Simulation summary

| compound | symmetry | functional | result |
|---|---|---|---|
| Mg3Ti2TaN6 | C2/m, monoclinic | r²SCAN | average volume per atom 10.0 A^3/atom |
| CrCo5As | P4/mmm, tetragonal | r²SCAN | shear modulus 83.7 GPa; Young's modulus 213 GPa; negative ratio of transverse to axial strain 0.27; ρ 8.36 g/cm3; incompressibility K 157 GPa; A^U 0.86 |
| CaY2HfP4 | P2/m, monoclinic | r²SCAN | shear modulus 63.8 GPa; Young's modulus 155 GPa; negative ratio of transverse to axial strain 0.22; ρ 4.97 g/cm3; incompressibility K 91.1 GPa; A^U 0.44 |
| Y3Nb2Al9 | Immm, orthorhombic | r²SCAN | E_f -0.42 eV per atom |
| Y3WB7 | Cmcm, orthorhombic | r²SCAN | E_f -0.64 eV per atom |
| NaLiRhO3 | C2/m, monoclinic | HSE06 | calculated energy gap 1.12 eV |
| C14H40N6O16 | P-1, triclinic | r2SCAN+rVV10 | E_f -0.65 eV per atom |
| La3MnN5 | I4/mcm, tetragonal | r²SCAN | shear modulus 67.5 GPa; Young's modulus 174 GPa; negative ratio of transverse to axial strain 0.29; ρ 6.81 g/cm3; incompressibility K 136 GPa; A^U 0.27 |
| C10H15N9Zn | P-1 | r2SCAN+rVV10 | hull distance 258 meV/atom; cohesive energy per atom 4.47 eV per atom; ρ 1.67 g/cm3 |
| KBa2TeO6 | P21/c, monoclinic | HSE06 | largest magnitude of the magnetisation integrated over one O-centred atomic sphere 0.26 μ_B |
| Pd3RhSe8 | R-3m, rhombohedral | r2SCAN+rVV10 | position of the reflectivity dip 430 nm; minimum reflectance of the dip 46 % |
| Zr5CAs3 | P63/mcm | r²SCAN | E_f -1.15 eV per atom |